| crystal | symmetry | case | method | remark | result |
|---|---|---|---|---|---|
| NaZnHCl2 | Pmmm | at 20 GPa | PET-OMat-S (machine-learned potential) | - | volume per atom 13.4 Å³/atom |
| WVS₄ | P6̄m2, #187 | +1.5% equibiaxial strain in (101̄0) | PBE+D3(BJ) | - | net spin moment 0.13 μB/atom |
| Ba₂FeVO₆ | P4/mmm, #123 | - | CHGNet 0.3.0 (machine-learned potential) | - | Voigt–Reuss–Hill shear modulus 61.56 GPa; Young's modulus (Voigt–Reuss–Hill average) 159.1 GPa; elastic tensor component C11 210.2 GPa; elastic tensor component C12 101.1 GPa; elastic tensor component C13 89.32 GPa; elastic tensor component C33 176.9 GPa |
| NbTaRuCo₅ | Pmm2, #25 | at 5 GPa | r2SCAN | - | volume per atom 12.0 Å³/atom |
| Li2MgZrO4 | I-4m2 | - | PBEsol | without LO-TO splitting | maximum zone-center phonon frequency (no LO-TO splitting) 539 cm-1 |
| Cd4HgSe5 | I-4m2 | +3% biaxial strain in the (100) plane | HSE06 | - | calculated bandgap 0.88 eV |
| YSiGeNbSe₈ | I4̄m2, #119 | - | RPBE | doubtful: it includes the strain energy of another functional's geometry | heat of formation -0.48 eV/atom |
| Cu₃In₂AlO₆ | C2/m, #12 | +4.5% equibiaxial strain in (010), other strain components zero | PBEsol | - | mean nearest-neighbour (NN) spacing 1.980 Å; shortest In–neighbor distance in the first coordination shell 2.202 Å; distance from indium to the furthest atom in its first coordination sphere 2.269 Å |